Computed values

[DFT-PBE] Ti2AgIn in P4mm, #99, -1% [100] uniaxial strain: density of states N(E) averaged over approximately E_F ± 0.2 eV = 0.947 states/eV per atom, ⟨v_F⟩ = 2.706 10⁵ m/s
[DFT-r2SCAN] V2Ni in Fm-3m, #225: density of states N(E) averaged over approximately E_F ± 0.2 eV = 1.823 states/eV per atom, ⟨v_F⟩ = 2.360 10⁵ m/s
[DFT (LDA)] Al2PCl in R-3m, on the lattice of In2PCl: density of states N(E) averaged over approximately E_F ± 0.2 eV = 0.328 states/eV per atom
[DFT-PBEsol] Rb2PdAgF6 in I4/mmm, #139, -1% [001] uniaxial strain: density of states N(E) averaged over approximately E_F ± 0.2 eV = 0.354 states/eV per atom, total energy per atom referenced to zero strain = 0.338 meV/atom, stress along the uniaxial loading direction (positive for tension) = -0.781 GPa
[PW91] ordered Sn0.25Si0.25Ge0.5 in R3m, #160, biaxially strained by -0.5% in the (10-10) plane: density of states N(E) averaged over approximately E_F ± 0.2 eV = 0.039 states/eV per atom
[DFT-r2SCAN] ordered Ta0.6Nb0.4C in C2/m, #12: density of states N(E) averaged over approximately E_F ± 0.2 eV = 0.319 states/eV per atom
[DFT (LDA)] L10 MnGa in P4/mmm: density of states N(E) averaged over approximately E_F ± 0.2 eV = 0.443 states/eV per atom, ⟨v_F⟩ = 5.371 10⁵ m/s, spin polarization near the Fermi level = -25.84 %, maximum atom-resolved spin moment = 2.569 μB
[WC] PtHg2 in P4/mmm, #123, -3% [110] uniaxial strain: density of states N(E) averaged over approximately E_F ± 0.2 eV = 0.341 states/eV per atom
[DFT-PBE] rock salt zinc(II) selenide: density of states N(E) averaged over approximately E_F ± 0.2 eV = 0.272 states/eV per atom, ⟨v_F⟩ = 5.028 10⁵ m/s
[LAK] AuPdSn2 in P-3m1, #164, using the AuInSn2 cell parameters: density of states N(E) averaged over approximately E_F ± 0.2 eV = 0.424 states/eV per atom, ⟨v_F⟩ = 8.662 10⁵ m/s
[PBE+rVV10L] ZnSiN2 (zinc silicon nitride) in P-6m2, #187, external pressure of 1.5 GPa: density of states N(E) averaged over approximately E_F ± 0.2 eV = 0.268 states/eV per atom, ⟨v_F⟩ = 5.106 10⁵ m/s
[DFT-r2SCAN] CaF2-type nickel disilicide: density of states N(E) averaged over approximately E_F ± 0.2 eV = 0.271 states/eV per atom, ⟨v_F⟩ = 6.750 10⁵ m/s
[DFT-PBE] Ag5PdSn2 in Pmm2: density of states N(E) averaged over approximately E_F ± 0.2 eV = 0.292 states/eV per atom
[DFT-PBE] TiInN2 in C2/m, #12, +0.5% [010] uniaxial strain: density of states N(E) averaged over approximately E_F ± 0.2 eV = 0.423 states/eV per atom, total energy per atom referenced to zero strain = 0.259 meV/atom, stress along the uniaxial loading direction (positive for tension) = 1.528 GPa
[DFT-PBEsol] Si3C2 in Cm, #8, +0.8% [010] uniaxial strain: density of states N(E) averaged over approximately E_F ± 0.2 eV = 0.152 states/eV per atom
[DFT-r2SCAN] LaCu2Sn2 in P4/nmm (remark: doubtful: the k-mesh, or the interpolation on it, may be too coarse): density of states N(E) averaged over approximately E_F ± 0.2 eV = 0.321 states/eV per atom
[DFT-PBEsol] HfZr3N4 in Cmmm, -1.6% biaxial strain in the (010) plane: density of states N(E) averaged over approximately E_F ± 0.2 eV = 0.309 states/eV per atom, total energy per atom referenced to zero strain = 13.33 meV/atom, average in-plane stress (tensile positive) = -12.00 GPa
[DFT-PBEsol] TiWGe in P-62m, #189, external pressure of 12 GPa: density of states N(E) averaged over approximately E_F ± 0.2 eV = 0.857 states/eV per atom
[rVV10] CoPbH3 in Cmcm, #63, external pressure of 4 GPa: density of states N(E) averaged over approximately E_F ± 0.2 eV = 0.409 states/eV per atom
[vdW-DF-cx] ZrLiPb2 in P4/nmm, #129: density of states N(E) averaged over approximately E_F ± 0.2 eV = 0.566 states/eV per atom
[DFT-PBE] TaWSe4, sheet, +2.25% biaxial strain in its plane: density of states N(E) averaged over approximately E_F ± 0.2 eV = 0.488 states/eV per atom
[DFT (LDA)] TiTaSiGe in Pmm2: density of states N(E) averaged over approximately E_F ± 0.2 eV = 0.509 states/eV per atom
[DFT-r2SCAN] MoC (molybdenum monocarbide) in P63/mmc, #194, using the MoN cell parameters: density of states N(E) averaged over approximately E_F ± 0.2 eV = 0.350 states/eV per atom, ⟨v_F⟩ = 4.061 10⁵ m/s
[DFT-PBE] Li2AuP in P63/mmc, #194, biaxially strained by -1.2% in the (0001) plane: density of states N(E) averaged over approximately E_F ± 0.2 eV = 0.081 states/eV per atom
[DFT-PBEsol] MnFe3 in Pm-3m, #221 (remark: doubtful): density of states N(E) averaged over approximately E_F ± 0.2 eV = 0.942 states/eV per atom, ⟨v_F⟩ = 3.023 10⁵ m/s, spin polarization near the Fermi level = -34.57 %, maximum atom-resolved spin moment = 2.224 μB
[DFT-PBEsol] bct tin in I4/mmm, #139, -1.2% [100] uniaxial strain: density of states N(E) averaged over approximately E_F ± 0.2 eV = 0.540 states/eV per atom, ⟨v_F⟩ = 15.06 10⁵ m/s, total energy per atom referenced to zero strain = 0.495 meV/atom, stress along the uniaxial loading direction (positive for tension) = -0.403 GPa
[DFT-PBE] ordered Hf0.5Ti0.5C in Cmmm, #65: density of states N(E) averaged over approximately E_F ± 0.2 eV = 0.250 states/eV per atom, ⟨v_F⟩ = 5.863 10⁵ m/s
[DFT-PBEsol] Pt in Fm-3m: density of states N(E) averaged over approximately E_F ± 0.2 eV = 1.787 states/eV per atom, ⟨v_F⟩ = 4.305 10⁵ m/s, Voigt–Reuss–Hill shear modulus = 67.88 GPa, VRH Young's modulus = 188.9 GPa, elastic stiffness coefficient c11 = 360.1 GPa, elastic stiffness coefficient c12 = 254.8 GPa [observed: shear modulus = 64.1 GPa, Young's modulus = 172 GPa (fcc), C11 = 347 GPa (cubic, single crystal, 298 K), C12 = 250.7 GPa (fcc, 298 K)]
[DFT-PBE] Ru2NbVN4 in Cm, #8, biaxially strained by +2.4% in the (001) plane: density of states N(E) averaged over approximately E_F ± 0.2 eV = 0.567 states/eV per atom, total energy per atom referenced to zero strain = 15.03 meV/atom, average in-plane stress (tensile positive) = 9.721 GPa
[AM05] HfWMo2N4 in C2/m, #12, biaxially strained by +3% in the (001) plane: density of states N(E) averaged over approximately E_F ± 0.2 eV = 0.385 states/eV per atom
[DFT-r2SCAN] Nb3Mo3CoAg in R3: density of states N(E) averaged over approximately E_F ± 0.2 eV = 0.950 states/eV per atom, spin polarization near the Fermi level = 16.14 %, maximum atom-resolved spin moment = 1.646 μB
[DFT-PBE] SnSb7 in R3m, #160, -0.5% [11-20] uniaxial strain: density of states N(E) averaged over approximately E_F ± 0.2 eV = 0.328 states/eV per atom, total energy per atom referenced to zero strain = 0.086 meV/atom, stress along the uniaxial loading direction (positive for tension) = -0.276 GPa